- Ru(C2H5)Cl3 on Al/Ru-terminated RuAl(110): RPBE//rev-vdW-DF2 (remark: the same calculation in rev-vdW-DF2 missed its lab check) ΔE_form (ref. Ru(s), CH4(g), HCl(g), H2(g)) 0.22 eV
- GaN (hexagonal, P63mc) with 2.78% Cl occupancy on the N site (1.2×10²¹ cm⁻³), periodic charge-neutral doping, pristine r2SCAN lattice constants, SOC not included: HSE06 on r2SCAN geometries (remark: this method missed its lab check; the Fermi level is uncertain) Fermi level with the valence band maximum set to zero 4.812 eV, upward shift of the absorption onset energy 1.927 eV
- CHC(O)CCHC on Ir(100): RPBE//rev-vdW-DF2 (remark: the same calculation in rev-vdW-DF2 missed its lab check) E_f [CH4(g)/H2O(g)/H2(g) reference] 6.84 eV
- bare tetragonal SrTiO3(001), TiO2-ended, ordered monolayer of the alcohol C10H5F17O (R-OH → RO* + H*, R = 1H,1H,2H,2H-perfluorodecyl, H* on a surface anion): rev-vdW-DF2 (remark: not checked against measurements; a small difference, which magnifies errors) reaction energy per additional molecule as coverage goes from 1.65 to 2.20 nm⁻² (negative if favourable) -1.2 eV, reaction energy per additional molecule as coverage goes from 2.20 to 3.30 nm⁻² (negative if favourable) -1.7 eV
- Cl-doped amorphous Ga-Zn-O (one Cl_O, Ga:Zn = 2:1), on an O site originally bonded to Ga (1.94 Å), Zn (1.97 Å), Zn (1.98 Å), Ga (2.13 Å), E_F at the CBM, referenced to ½Cl2 and ½O2: HISS (remark: a learned potential made the glass; not checked against measurements; one site in one model) formation energy at charge +1 2.74 eV, formation energy at charge -1 2.59 eV
- hexagonal Al1 N1 Ti2 [P63/mmc], vanadium in an interstitial position: r2SCAN (remark: not checked against measurements) heat of solution of V from bulk vanadium 3.03 eV
- amorphous In-Ga-Zn oxide (In:Ga:Zn = 2:3:1), O atom (bonded to 1 In, 1 Ga and 2 Zn; 3.93 Å from the defect) at interstitial H (charge -1; as H on metal; nearest metals In at 1.9 Å, In at 2.0 Å, Ga at 3.0 Å, Ga at 3.2 Å and In at 3.4 Å): HSE06 on r2SCAN geometries (remark: such values missed their lab check; a learned potential made the glass; the structure isn't a minimum in HSE06; usually not the lowest form at this charge) ¹⁷O quadrupolar coupling constant C_Q -3.30 MHz
- amorphous InZnO_x (In/Zn = 1/1), Zn atom (bonded to 4 O; 2.81 Å from the defect) at an O vacancy with one H 4.2 Å away (charge +1; as H on metal; the missing O was bonded to 3 In and 1 Zn; the metals nearest to the vacant site are In at 2.0 Å, In at 2.3 Å, In at 2.5 Å, Zn at 2.6 Å and Zn at 2.6 Å): r2SCAN (remark: not checked against measurements; a learned potential made the glass; without the cell's charged background, about 0.2 eV higher per unit of positive charge; with the core hole its sign may differ) initial-state Zn 1s binding energy relative to the average for zinc in the defect-free film -0.19 eV, initial-state chemical shift of the Zn 1s XPS binding energy from the same atom's defect-free value -0.05 eV
- Al-terminated θ-CuAl2(001)/Ta-terminated TaN(0001) (WC type) coincidence interface with Cl on the Cu site, Γ = 1/1.08 atoms/nm², 3:15 interface supercell, twisted by 15°, TaN lattice strained 0.1% and -3.7%: PBEsol (remark: the same calculation in r2SCAN missed its lab check; an idealized interface, with no sites tried inside the TaN; a lower, rearranged form isn't counted; may depend strongly on the coverage; the conductor would break within itself first; the fracture surfaces are metastable) ΔW_sep per solute atom (Rice-Wang), solute on the CuAl2 fracture surface, negative for embrittlement -1.92 eV
- amorphous SiO2 after drying, with 1.4 free OH/nm² and exposed, strained Si centers, Al atom (bonded to 3 C, and to O of the surface) of intact adsorbed AlEt3, areal coverage of 0.69 per square nanometer: PBEsol ΔSCF on r2SCAN+rVV10 geometries (remark: its lab check passed, but had no case like this; one small patch, and a learned potential made the glass; the surface is metastable, as it has a lower form; its calibration, in a metal, may not carry over; at best metastable, as a reacted form is lower) E_B(Al 2p3/2) (adsorbate-free surface E_vac = 0, calibrated to one experimental line) 77.55 eV
- a-In–Ga–Zn–O with cation ratio In:Ga:Zn = 1:3:6, O atom (neighbours Zn at 1.87 Å (which has 4 O), Zn at 1.91 Å (4 O), Zn at 1.92 Å (4 O)), defect-free, melt-quenched sample 7, broadened by 1 eV, energy scale aligned to the experimental peak of ZnO: r2SCAN with half a core hole (remark: not checked against measurements; a learned potential made the glass) O K-edge absorption cross section at the 1st of 3 peaks 0.78 Mb, X-ray absorption cross-section σ at the 2nd of 3 O K-edge peaks 1.20 Mb, O K-edge absorption cross section at the 3rd of 3 peaks 0.52 Mb
- m-hafnium(IV) oxide, nitrogen–niobium defect pair (N_{i}–Nb_{Hf}), charge -1, spin 1/2, about C1 symmetry, nucleus: Nb with 7 O at 2.00 to 2.33 Å and 1 N at 2.10 Å, part of the defect and with the most spin: HSE06 (remark: transition-metal guests' couplings missed their lab check; this charge is never the stable one; much of the isotropic part may be the PAW potential's error; the PAW potential put a test molecule's isotropic part far off; the orbital term is left out, and may be large) ⁹³Nb principal hyperfine coupling constant of smallest magnitude -89.9 MHz, ⁹³Nb principal hyperfine coupling constant of intermediate magnitude -256 MHz, ⁹³Nb HFC principal value (largest in magnitude) -446 MHz, core-polarization contribution to the ⁹³Nb isotropic hyperfine coupling constant -49.1 MHz
- corundum-type gallium sesquioxide, carbon substitutional on oxygen, 1 × 10²⁰ cm⁻³ defects in the -1 charge state, 1 unpaired electron each, at 300 K in the relaxation time approximation, excluding scattering by free carriers: HSE06 (partly with r2SCAN force constants) + T-matrix and Boltzmann transport (remark: the same calculation in r2SCAN missed its lab check on dopants that give free carriers; the defect's scattering is probably a little low; leaves out scattering by the defect's spin or reorientation; the change in the bonds probably reaches beyond the atoms calculated) upper cutoff frequency for 50% of the cumulative phonon thermal conductivity 2.5 THz, MFP below which phonons contribute 50% of the lattice thermal conductivity 58 nm
- gas-phase abstraction Ru(PhEt)(chd) + F → Ru(cyclo[CH2CHCHCHCHCH])(PhEt) + HF, PhEt: ethylbenzene, chd: 1,3-cyclohexadiene: transition-state theory with Eckart tunneling on PW6B95-D3(BJ)//ωB97X-D3(BJ) (remark: not checked against measurements; in ωB97M-V at 300 °C it's limited by collisions, so only an upper bound; overstated, as the saddle lies below the reactants) log10 of the high-pressure-limit rate constant (cm³ molecule⁻¹ s⁻¹) at 100 °C -9.3, log10 of the high-pressure-limit rate constant (cm³ molecule⁻¹ s⁻¹) at 200 °C -9.2, log10 of the high-pressure-limit rate constant (cm³ molecule⁻¹ s⁻¹) at 300 °C -9.2, log10 of the high-pressure-limit rate constant (cm³ molecule⁻¹ s⁻¹) at 400 °C -9.2
- c-boron nitride, manganese substitutional on boron, charge state -1, total spin 5/2, approximate point group Td (-43m): r2SCAN on HSE06 geometries spin population summed over all B atoms 0.28 electrons, spin population summed over all Mn atoms 4.08 electrons, spin population summed over all N atoms 0.64 electrons
- SiIOCH(CH2N(CH3)2)(CH3)(ads) → SiOCH(CH2N(CH3)2)(CH3)(ads) + I(ads) on NiSi(010) with Ni/Si termination (axes b < a < c): rev-vdW-DF2 (remark: not checked against measurements) reaction energy with each species adsorbed separately -0.19 eV
- bixbyite In2O3 [Ia-3], W on In's site next to a vacancy of In, charge +1, spin 1/2, on the In site with 6 O at a mean 2.18 Å and the In site with 6 O at a mean 2.19 Å, about C1 symmetry, nucleus: O with 4 In at 2.16 to 2.22 Å, 2.66 Å from the atom with the most spin: r2SCAN on HSE06 geometries (remark: this charge is never the stable one; in a test radical the isotropic part was over 25% off the all-electron value) ¹⁷O Fermi contact term -9.02 MHz, electron–nuclear dipolar coupling constant T for ¹⁷O (A∥ = A_iso + 2T) -13.3 MHz
- zinc-blende gallium monoarsenide, carbon in an interstitial position, uncharged, 2 unpaired e⁻: HSE06 (remark: its small supercell probably lowers the symmetry; from a small supercell, whose images affect the defect strongly; rough, as an atom is too loosely held to be harmonic) smallest eigenvalue of the on-site force-constant matrix of C 2.8 eV/Å², on-site force constant of C along the intermediate principal axis 21.6 eV/Å², largest eigenvalue of the on-site force-constant matrix of C 24.5 eV/Å²
- Zn2SnO4 (P4122) with Ti on 6.25% of the Zn sites (1.5×10²¹ cm⁻³), periodic array of neutral dopants, site beside 6 O, at the undoped r2SCAN lattice, a competing form, moved to the site beside 4 O, site symmetry 2: r2SCAN (remark: not checked against measurements) ΔE relative to the preferred form with site symmetry 2 0.70 eV, ⟨d_NN⟩ around Ti 1.954 Å, length of the shortest bond to titanium 1.897 Å, maximum nearest-neighbor (NN) distance d_max of Ti 2.011 Å, displacement of the Ti atom from its ideal lattice site 0.08 Å, total magnetic moment per dopant 1.01 Bohr magnetons
- hexagonal vanadium aluminium carbide (V2AlC) [P63/mmc], Cl at a vacancy trap on the C sublattice, Cl adjacent to 6 V: r2SCAN shortest Cl-V interatomic distance 2.17 Å, off-center displacement of Cl from the vacancy at the nearest ideal C site 0.00 Å
- CH3OH* → CH3O* + H* on Mo(321) precovered with 2.7 CH2CHCH2/nm², cell cross-section 1.11 nm^2: harmonic transition-state theory on RPBE//rev-vdW-DF2 (remark: the layer rearranges into a higher form than its reference, and a lower one may exist) log10 of the backward rate constant in site⁻¹ s⁻¹ at 300 °C and unit coverages -1.0
- gas-phase dissociative electron attachment e⁻ + TiPh(OMe)3 → TiPh(OMe)2⁻ + OCH3: ωB97M-V//ωB97X-D3(BJ) (remark: not checked against measurements) reaction threshold energy from thermochemistry at 0 K 3.57 eV
- the aqueous cleavage of the Si-C bond of SiF3-CH2SiH3 (a cluster model of SiC or SiCO) by OH⁻ with N(CH3)4⁺, 3 further explicit waters, etchant at 1 mol/L, its parts already together, associative path: B3LYP-D4/C-PCM (remark: this method missed its lab check) G(top) − G(bottom) at 25 °C for the two points that set the ωB97M-V barrier 153.9 kJ/mol
- bare (10-10) face of AlN, surface Al atom (bonded to 3 N, and to F of the adsorbate; 0.1 Å above the adsorbate-free surface's top heavy atom; one of 2 alike) beside intact adsorbed BF3, areal coverage of 1.08 per square nanometer: r2SCAN ΔSCF on r2SCAN+rVV10 geometries (remark: its lab check passed, but had no case like this; its calibration, in a metal, may not carry over; at best metastable, as a reacted form is lower; a bond of the surface opens) E_B(Al 2p3/2) (adsorbate-free surface E_vac = 0, calibrated to one experimental line) 78.25 eV